First-principles data

## cubic EuOs4Sb12 (Im-3)
RPBE results
total magnetic moment per atom: 0.36 μB/atom
experimental value: saturation moment per atom 0.353 μB (filled skutterudite, single crystal, printed per Eu)